Calculations on monoclinic Ga3O4 in C2/m (compare: mixture) with DFT (PBEsol) yield a V_0 (PBEsol) of 13.02 Å3/atom and an energy of formation ΔE_f (GGA-PBEsol) of -1.829 eV atom⁻¹.
Calculations on the (101) face of tetragonal AlNiSi in P4/nmm (without spin polarization) with r2SCAN meta-GGA yield a surface energy γ of 1.57 J m-2.
Calculations on orthorhombic BaNi3P8 in Cmcm with r2SCAN meta-GGA yield a net magnetic moment μ of 0.00 μ_B/atom.
With r2SCAN meta-GGA, we obtain for tetragonal IrOsSb2Zr2 in P-4m2 a net magnetic moment μ of 0.00 μ_B/atom.